First-principles data

Within HSE06, BiRh(SeO3)3 (space group P212121) is found to have a theoretical Eg of 3.35 eV. Na2LaBiSe4 (space group P2/m) was studied in HSE06, where its theoretical Eg equals 2.13 eV. NiPt5 (space group C2/m) was studied in r2SCAN, where its theoretical Eg equals 0.00 eV. InAlI4 (space group P21/m) was studied in HSE06, where its theoretical Eg equals 3.45 eV. Within HSE06, weberite-type calcium pyroantimonate is found to have a theoretical Eg of 3.79 eV. Measurements on Ca2Sb2O7 (Imma) find a band gap of 4.02 eV. CoRu5Ga6 (space group Immm) was studied in r2SCAN, where its theoretical Eg equals 0.00 eV. Within HSE06, CsCePdS3 (space group P21/m) is found to have a theoretical Eg of 0.00 eV. Sr2MnTaO6 (space group I4/mmm) was studied in HSE06, where its theoretical Eg equals 2.46 eV. scheelite-type lanthanum arsenate was studied in HSE06, where its theoretical Eg equals 6.28 eV. LaNiRhIn (space group Pmma) was studied in r2SCAN, where its theoretical Eg equals 0.00 eV. Within HSE06, Tl2ReBr4Cl2 (space group C2/m) is found to have a theoretical Eg of 2.38 eV. Na2V3O7 (space group P-3) was studied in HSE06, where its theoretical Eg equals 3.71 eV. Within HSE06, BaNiPdAs2 (space group I-4m2) is found to have a theoretical Eg of 0.00 eV. Within r2SCAN, Cs2MnRhH6 (space group P-3m1) is found to have a theoretical Eg of 0.00 eV. Within HSE06, Na3Ac2NpTe6 (space group C2/m) is found to have a theoretical Eg of 2.02 eV. Within r2SCAN+rVV10, K2LiBi (space group Cmcm) is found to have a theoretical Eg of 0.80 eV. MgMnB4 (space group Cmmm) was studied in r2SCAN, where its theoretical Eg equals 0.00 eV. Within HSE06, C10H10O7 (space group P-1) is found to have a theoretical Eg of 4.54 eV. Within HSE06, KTcF6 (space group Fm-3m) is found to have a theoretical Eg of 2.06 eV. Within HSE06, BaCaMg2Ge2 (space group P-3m1) is found to have a theoretical Eg of 0.00 eV. PaTaVO6 (space group P-31c) was studied in HSE06, where its theoretical Eg equals 2.53 eV. Within HSE06, C7H9CoNO7 (space group P-1) is found to have a theoretical Eg of 3.95 eV. LaAu2GaSn (space group P4/nmm) was studied in HSE06, where its theoretical Eg equals 0.00 eV. Within r2SCAN, NiHf2S4 (space group Fd-3m) is found to have a theoretical Eg of 0.00 eV.